Calculated properties

DFT (LDA) gives SiGe5N8 (space group Pm) (-2.4% biaxial strain in the (001) plane) (remark: doubtful) a harmonic mean of the directional hole effective masses of 5.254 m_0.

optB88-vdW gives W2Mo2S3Se5 (space group Cm) (-1% biaxial strain in the (100) plane) a harmonic mean of the directional hole effective masses of 0.899 m_0.

DFT (PBE) gives cubic perovskite AgTaO3 a harmonic mean of the directional hole effective masses of 1.666 m_0.

DFT (PBE) predicts that cubic LaAlO3 (space group Pm-3m) (+1% uniaxial strain along [110]) (remark: doubtful) has a harmonic mean of the directional hole effective masses of 0.922 m_0.

DFT (PBE) gives PbCaZr2O6 (space group I-42m) a harmonic mean of the directional hole effective masses of 1.418 m_0.

r²SCAN+rVV10 predicts that ZrHf2S4Se2 (space group P3m1) (+1% (0001) biaxial strain) has a harmonic mean of the directional hole effective masses of 0.406 m_0.

DFT (PBE) gives Ba3Ti2SnO9 (space group Cm) (remark: doubtful) a harmonic mean of the directional hole effective masses of 1.208 m_0.

DFT (PBEsol) gives InAlO3 (space group R3c) a harmonic mean of the directional hole effective masses of 2.880 m_0.

DFT (r2SCAN) predicts that Na3SbSeS3 (space group R3m) (-1.5% (0001) biaxial strain) has a harmonic mean of the directional hole effective masses of 0.935 m_0, an E(ε) − E(0) of 1.412 meV atom⁻¹ and an average in-plane normal stress (+ tensile, − compressive) of -0.643 GPa.

DFT (PBE) gives ferroelectric LiNbO3 (+1.5% biaxial strain in (0001), no Poisson relaxation) a harmonic mean of the directional hole effective masses of 2.169 m_0, an E(ε) − E(0) of 3.167 meV atom⁻¹ and an average in-plane normal stress (+ tensile, − compressive) of 3.286 GPa.

DFT (PBEsol) gives Y2InGaO6 (space group R3) (remark: doubtful) a harmonic mean of the directional hole effective masses of 2.653 m_0.

DFT (PBEsol) gives Ca2ScNbO6 (space group P4/mmm) (remark: doubtful) a harmonic mean of the directional hole effective masses of 0.720 m_0.

PBE+D3(BJ) gives CdZnSSe (space group Pmm2) (1.5 GPa) a harmonic mean of the directional hole effective masses of 0.256 m_0.

optB88-vdW predicts that MgZn2O3 (space group Cc) (uniaxial [001] strain of -3%) has a harmonic mean of the directional hole effective masses of 0.785 m_0.

DFT (LDA) gives ScLaLuAlO6 (space group R3) (keeping the ScLaBiAlO6 lattice) a harmonic mean of the directional hole effective masses of 1.065 m_0.

r²SCAN+D3(BJ) predicts that SiGe3C4 (space group P-43m) (uniaxial [001] strain of +2%) has a harmonic mean of the directional hole effective masses of 0.441 m_0, an E(ε) − E(0) of 4.302 meV atom⁻¹ and a uniaxial stress (tension positive) of 6.167 GPa.

PBEsol+D3(BJ) predicts that Ga8PAs6Sb (space group Pmm2) (+1% (001) biaxial strain) (remark: doubtful: the gap is so narrow that the bands may be inverted) has a harmonic mean of the directional hole effective masses of 0.056 m_0.

DFT (PBEsol) predicts that SrCaPI (space group Pmm2) has a harmonic mean of the directional hole effective masses of 0.916 m_0.

r²SCAN+rVV10 gives ZnPb3O4 (space group P4mm) a harmonic mean of the directional hole effective masses of 1.524 m_0.

GFN1-xTB (tight binding) predicts that HfTi3O8 (space group Immm) has a harmonic mean of the directional hole effective masses of 0.797 m_0.

GLLB-SC predicts that a sheet of InGaSe2 (keeping the InGaS2 lattice) has a harmonic mean of the directional hole effective masses of 0.304 m_0.

DFT (PBE) gives Ge5Si3 (space group P3m1) (+1% (0001) biaxial strain) (remark: doubtful: the gap is so narrow that the bands may be inverted) a harmonic mean of the directional hole effective masses of 0.087 m_0.

DFT (r2SCAN) gives LaH2F (space group P6/mmm) (remark: doubtful) a harmonic mean of the directional hole effective masses of 0.368 m_0.

DFT (PBEsol) gives Cd2Al3GaS8 (space group C2) (remark: doubtful) a harmonic mean of the directional hole effective masses of 0.664 m_0.

r²SCAN+rVV10 gives WMoO6 (space group Pmn21) (+1% (010) biaxial strain) a harmonic mean of the directional hole effective masses of 1.794 m_0, an E(ε) − E(0) of 2.238 meV atom⁻¹ and an average in-plane normal stress (+ tensile, − compressive) of 3.001 GPa.

DFT (PBEsol) predicts that Y3Sc2InN6 (space group P2/m) (uniaxial ε_[100] = +1.5%, ε_⊥ = 0) has a harmonic mean of the directional hole effective masses of 0.462 m_0, an E(ε) − E(0) of 2.835 meV atom⁻¹ and a uniaxial stress (tension positive) of 4.819 GPa.

DFT (LDA) predicts that MgGeO2 (space group P4mm) (remark: doubtful) has a harmonic mean of the directional hole effective masses of 1.606 m_0.

DFT (PBEsol) predicts that SrPbHf2O6 (space group Pmm2) has a harmonic mean of the directional hole effective masses of 0.731 m_0.

DFT (r2SCAN) predicts that ScInBi2O6 (space group R3) (shear strain of +2.25% between the [0001] and [11-20] directions) has a harmonic mean of the directional hole effective masses of 3.196 m_0, an E(ε) − E(0) of 0.856 meV atom⁻¹ and a shear stress of 0.878 GPa.

PBE+D3(BJ) gives MgCdZn2Se4 (space group Cm) a harmonic mean of the directional hole effective masses of 0.292 m_0.

DFT (PBE) gives CaPbTi2O6 (space group P4mm) (10 GPa) (remark: doubtful) a harmonic mean of the directional hole effective masses of 0.855 m_0.

MS2 predicts that TaVO5 (space group P2/m) (remark: doubtful) has a harmonic mean of the directional hole effective masses of 1.772 m_0.